Calculated properties

- ordered Ba0.75Sr0.25FI (I4mm): DFT-PBE (remark: doubtful: the cell and its end members may not have kept one structure) mixing energy relative to BaFI and SrFI in the P4/nmm structure 8.815 meV atom⁻¹